## titanium tantalum carbide (TiTaC₂) (space group R3̄m, rhombohedral)
r²SCAN results
plasma energy: 6.4 eV
root mean square Fermi speed: 0.76 ×10⁶ m/s
states of both spins at Fermi level: 0.28 per eV per atom
electron phonon coupling lambda: 0.53
transport electron phonon coupling: 0.67
phonon energy below which half of the transport coupling lies: 33 meV

## barium calcium tin selenide (Ba₂CaSnSe₄) (space group P2/m, monoclinic)
r2SCAN+rVV10 and r2SCAN results
mean longitudinal polar phonon: 17 meV

## calcium chromium nitride (Ca₂CrN₃) (space group P1̄, triclinic), at 300 K
r²SCAN results
cubic forces at classical thermal displacements percent of harmonic: 14
four phonon percent of heat carrying phonons scattering: 6
tunnelling percent of conductivity: 6

## chalcopyrite magnesium germanium arsenide, As 3d level, reference: arsenic, in space group 166
r²SCAN results
binding energy from the valence band top: 40.16 eV
binding energy shift: -1.54 eV
initial state part of the shift: -1.87 eV
screening part of the shift: 0.33 eV

## thallium lutetium telluride (TlLuTe₂) (space group R3̄m, rhombohedral), holes in the valence band
HSE06 + spin-orbit coupling results
highest power factor over relaxation time (300 K): 1.7 ×10¹⁰ W/(m K² s)
highest power factor over relaxation time (600 K): 4.8 ×10¹⁰ W/(m K² s)
highest power factor over relaxation time (900 K): 8.6 ×10¹⁰ W/(m K² s)

## calcium selenite (space group P2₁/c, monoclinic), at 600 K
r²SCAN results
cubic forces at classical thermal displacements percent of harmonic: 22
four phonon percent of heat carrying phonons scattering: 17
tunnelling percent of conductivity: 32

## Ca3Mn2Si3O12 (space group I41/a)
r2SCAN+U and PBEsol+U results
static permittivity: 10.3

## lanthanum tungsten nitride (La₂WN₄) (space group Fddd, orthorhombic)
r²SCAN results
mean on site force constant (La): 157 N/m
mean on site force constant (W): 792 N/m
mean on site force constant (N): 230 N/m

## cubic lanthanum aluminate (space group Pm3̄m, cubic), Al 2p3/2 level
HSE06 results
binding energy from the valence band top: 70.86 eV

## ZnBeO2 (space group I-42d)
r²SCAN results
largest longitudinal e: 0.65 C/m²
largest longitudinal d: 2.6 pC/N
largest shear d: 5.7 pC/N
size of hydrostatic d: 0.0 pC/N
largest longitudinal g: 34.0 mV m/N
largest thickness coupling k2: 1.6 %

## Bi₄GeSe₇ (space group P3̄m1, trigonal)
r2SCAN+rVV10 results
remark: has imaginary modes
most imaginary phonon frequency: -23 cm-1
highest phonon frequency: 186 cm-1

## CuVO₃F (space group P1̄, triclinic), at 600 K
r²SCAN results
median speed (heat carriers along the worst direction): 1.7 km/s
median lifetime (heat carriers along the worst direction): 1.7 ps